{"formula": "La4Nd2O9", "sg": "C2/m", "xc": "r²SCAN", "remark": "4f moments left out", "total magnetic moment per atom [μ_B/atom]": 0.00}
{"formula": "Ca₃Pr₂₂C₈Br₄₀", "sg": "P1̄", "xc": "r2SCAN+rVV10", "remark": "4f moments left out", "total magnetic moment per atom [μ_B/atom]": 0.00}
{"formula": "Ti₂ON", "sg": "P6̄2m", "xc": "r²SCAN", "total magnetic moment per atom [μ_B/atom]": 0.00}
{"formula": "scandium cobalt gallium germanide ScCoGa₄Ge", "sg": "P4/mmm", "xc": "r²SCAN", "total magnetic moment per atom [μ_B/atom]": 0.00}
{"formula": "Y₄MgAs₄Te", "sg": "I4/mmm", "xc": "r²SCAN", "total magnetic moment per atom [μ_B/atom]": 0.00}
{"formula": "Rb₃Mg₂BrCl₆", "sg": "P4/mmm", "xc": "r2SCAN+rVV10", "total magnetic moment per atom [μ_B/atom]": 0.00}
{"formula": "ScGeSe", "sg": "P3̄m1", "xc": "HSE06+D3", "total magnetic moment per atom [μ_B/atom]": 0.00}
{"formula": "LiSr₈Co₁₄RuO₃₂", "sg": "Pm", "xc": "HSEsol", "remark": "the magnetic order is undecided", "total magnetic moment per atom [μ_B/atom]": 0.05}
{"formula": "Ta₆Ir₅Pt₂Sn₄Sb₃", "sg": "C2", "xc": "r²SCAN", "total magnetic moment per atom [μ_B/atom]": 0.00}
{"formula": "magnetoplumbite-type calcium hexaluminate", "xc": "r²SCAN", "total magnetic moment per atom [μ_B/atom]": 0.00}
{"formula": "Sr3Ge2", "sg": "P4/mbm", "xc": "r²SCAN", "remark": "the magnetic order is undecided", "total magnetic moment per atom [μ_B/atom]": 0.05}
{"formula": "nickel niobium fluoride NiNbF₈", "sg": "P2/c", "xc": "r2SCAN+rVV10", "remark": "the magnetic order is undecided", "total magnetic moment per atom [μ_B/atom]": 0.10}